Simulation summary

r2SCAN+U predicts that V₂CuO₆ (P1̄, No. 2) has a B_0 of 39 GPa. r2SCAN+rVV10 gives spinel Sc₂CdSe₄ a shear modulus μ of 21 GPa and a Young's modulus of 57 GPa. r2SCAN+U+rVV10 predicts that Ni₂Mg₇CaO₁₀ (C2/m, No. 12) has a minimum CB to CB+1 separation ΔE_min around the CBM of 0.00 eV, a minimum directional electron effective mass of 1.90 m₀, a m*_e along the heaviest axis of 32.1 m₀, a magnitude of the exchange splitting of the conduction band edge of 0.00 eV, a splitting between the lowest and next conduction bands at the conduction band minimum of 0.02 eV and a minimum VB1–VB2 splitting over states near the VBM of 0.00 eV. DFT-r2SCAN predicts that a (0001)-oriented Hf₇B₁₀N₂ surface (P6̄m2, No. 187) has a work function φ of 4.23 eV. DFT-r2SCAN gives RbTaP₂O₈ (P3̄, No. 147) a formation energy from the elements of -2.67 eV/atom. DFT-r2SCAN predicts that PtKSi (P6₃/mmc, No. 194) has a formation energy from the elements of -0.47 eV/atom. DFT-r2SCAN predicts that Fe₂Th₂I (P6₃/mmc, No. 194) has a volume per atom of 26.4 Å^3/atom. DFT-r2SCAN predicts that Al₃NdC₃ (P6₃/mmc, No. 194) has a D_calc of 4.71 g/cc, an E_hull (compound itself excluded from the hull) of 10 meV/atom and a N(E_F) of 0.05 per eV per atom. r2SCAN+rVV10 predicts that Ca₂SeS (P4̄m2, No. 115) has a D_calc of 2.43 g/cc and a cohesive energy per atom of 4.61 eV/atom. DFT-r2SCAN gives Co₃Mn₂As (P3̄m1, No. 164) a maximum on-site magnetic moment of 3.30 μB, a net magnetization of 1.66 T, a magnitude of the spin polarization at the Fermi level of 100 % and an energy of the lowest non-ferromagnetic order relative to the ferromagnetic state of 90 meV per magnetic atom. r2SCAN+rVV10 predicts that sudovikovite (PtSe₂) has a formation energy from the elements of -0.44 eV/atom. DFT-r2SCAN predicts that the (10-10) surface of AlTaN2 (P63/mmc) has a work function φ of 3.61 eV. DFT-r2SCAN predicts that Ca2HfZrO6 (P21/c) has a high-frequency relative permittivity of 4.18, a min. optical phonon freq. (Γ point) of 91 cm⁻¹ and a max. Gamma-point phonon frequency (incl. LO/TO splitting) of 782 cm⁻¹. r2SCAN+D4 predicts that Cd₂GeI₆ (P3̄m1, No. 164) has a shear modulus μ of 8 GPa and a Young's modulus of 21 GPa. DFT-HSE06 predicts that ZnRb₂H₄ (Pnma, No. 62) has a calculated energy gap of 5.19 eV. r2SCAN+rVV10 gives KV₂Mo₂O₁₂As (P1̄, No. 2) a shear modulus μ of 31 GPa and a Young's modulus of 68 GPa. DFT-r2SCAN predicts that BeIn2O4 (Pnma) has a D_calc of 6.33 g/cc and a cohesive energy per atom of 4.99 eV/atom. G₀W₀@r2SCAN (with r2SCAN's spin-orbit coupling added) predicts that PbCaS₂ (R3̄m, No. 166) has a smallest direct bandgap in single-shot GW (G₀W₀) with spin–orbit effects of 2.30 eV and a calculated minimum direct gap minus fundamental gap from G0W0 with spin-orbit coupling of 0.00 eV. DFT-r2SCAN gives a (023)-oriented Ca₄SiS₂ surface (Cmcm, No. 63) a work function φ of 2.82 eV. DFT-r2SCAN gives Ni₇Co (P2₁/m, No. 11) a formation energy from the elements of 0.03 eV/atom. r2SCAN+rVV10 gives a (211)-oriented NaNO₃ surface (P4₃32, No. 212) a surface energy per unit area of 0.19 J/m². HSE06+D3 predicts that GaCuSrBaO₃Se (P4/nmm, No. 129) has a calculated energy gap of 1.69 eV. r2SCAN+rVV10 gives Cd₂HgTe₃ (Cc, No. 9) a shear modulus μ of 13 GPa and a Young's modulus of 37 GPa. DFT-r2SCAN gives NiSr₂SbO₆ (I4/m, No. 87) a net spin moment of 0.10 μB/atom. DFT-r2SCAN predicts that the (110) surface of Co3CuAl4 (Im-3m) (slab: large) has a F adsorption energy (r2SCAN) of -1.19 eV. DFT-r2SCAN predicts that Re5CoN2 (Pmm2) has a maximum on-site magnetic moment of 0.99 μB, a net magnetization of 0.00 T, a magnitude of the spin polarization at the Fermi level of 0.00 % and an energy of the lowest non-ferromagnetic order relative to the ferromagnetic state of -4.2 meV per magnetic atom. DFT-r2SCAN predicts that Hf₃Y₅N₈ (P4/mmm, No. 123) has a D_calc of 8.52 g/cc, a cohesive energy per atom of 6.78 eV/atom and a N(E_F) of 0.186 per eV per atom. MS2 predicts that interstitial He (Heᵢ) in Pd₆SiAs (Pmc2₁, No. 26) has a difference in total cell magnetic moment (with minus without one interstitial He atom) of 0.00 μB. DFT-r2SCAN gives CrZn₄Mg₁₁S₁₆ (I4/mmm, No. 139) a shear modulus μ of 52 GPa and a Young's modulus of 128 GPa. DFT-r2SCAN gives Al₅Hf₁₇Y₄Ca₆Sr₂Te₁₂ (I4/mmm, No. 139) a D_calc of 7.62 g/cc, an E_hull (compound itself excluded from the hull) of 57 meV/atom, a cohesive energy per atom of 5.05 eV/atom and a N(E_F) of 0.51 per eV per atom. DFT-r2SCAN predicts that NaMg4Nb4WRu2 (P4/mmm) has a shear modulus μ of 45 GPa and a Young's modulus of 111 GPa. DFT-r2SCAN gives Th₂N (P3̄m1, No. 164) a volume per atom of 22.5 Å^3/atom.